Si3Ge5 in #25, Vac_Si^{0} center (next to 3 Ge and 1 Si), biaxially strained by +0.75% in the (100) plane ({110} in cubic notation), cell of 32 atoms, germanium-rich conditions; GGA-PBEsol (remark: doubtful); defect formation enthalpy ΔHf 3.01 eV
PdNiGe in P4/nmm, Fe substituting for Pd, 25% Fe; SCAN; mean density of states in a window of roughly ±0.4 eV centred on EF 0.357 states/eV per atom; electron spin polarization in an energy window around EF -38.12 %; total spin magnetic moment of the cell 2.009 μB; maximum spin magnetic moment on a single atom 2.637 μB
ZrSiC2 in P3m1, neutral Zr vacancy (site 2 of 3), 36-atom cell, from the pure elements; r²SCAN+rVV10 (remark: doubtful: it includes the strain energy of another functional's geometry); defect formation enthalpy ΔHf 8.30 eV
In2TeSe in #160, Se_Te^{0} center, supercell of 28 atoms; HSE06@PBE; calculated largest Eg near the Fermi energy 0.584 eV; calculated HOMO-LUMO energy gap ΔEHL 0.584 eV
Ga4AlP5 in Imm2, (100) surface, 3.9 Å film; PBE+D4; calculated smallest direct gap 2.052 eV
VSnSe4 in #10; vdW-DF-cx; calculated electronic band gap 0.00 eV
Hg2ZnTe3 in Imm2; PBE+D3; calculated electronic band gap 0.00 eV
hexagonal niobium disilicide, (0001) facet, film 10.9 angstroms in thickness; PW91; work function Φ 4.09 eV [experiment: NbSi2 (P6222): work function = 4.19 eV (298 K)]
Co3Al8 in #12, Vac_Al^{0} center (site 4 of 4), supercell of 33 atoms; r2SCAN meta-GGA; mean density of states in a window of roughly ±0.4 eV centred on EF 0.343 states/eV per atom
maslovite (PtBiTe), (001) facet, film 10.2 angstroms in thickness; PET-MAD-S 1.6 (machine-learned potential); surface energy σ 0.45 J m-2
NaO3Br in #198, (001) facet, film 10.0 angstroms in thickness; GGA-PBEsol; electron affinity (EA) 2.47 eV
rock-salt ScS in Fm-3m, (001) surface, 15.4 Å film; GGA-PBEsol; surface energy σ 0.59 J m-2
Ti2HfCN2 in #44; PET-OMAD-S (machine-learned potential); E_f -1.65 eV/atom
Ta3NbN4 in #5; BLYP (remark: doubtful: it includes the strain energy of another functional's geometry); enthalpy of mixing ΔH_mix from the I41md end members NbN and TaN -3.047 meV per atom
YBiAl2O6 in #155, Sr_Y center, 1-in-4 replacement; GGA-PBE (remark: doubtful); total spin magnetic moment of the cell 0.434 μB; maximum spin magnetic moment on a single atom 0.038 μB
IrPtAu2 in #187, (11-20) facet, film 8.3 angstroms in thickness; DFT-LDA; work function Φ 5.44 eV